compound & symmetry & theory & remark & B_0 [GPa] \\
\hline
L12 PdNi3 & Pm-3m & MACE-MPA-0 (machine-learned potential) & - & 193 \\
Ta2S5 & C2/m & PET-OMAD-S (machine-learned potential) & doubtful: it relaxed to a cell whose proportions differ from the given one's by over 8% & 73 \\
Na2TaO3 & C2/m & PET-OMat-S (machine-learned potential) & - & 89 \\
half-Heusler HfPtGe & F-43m & DFT-PBE & - & 151 \\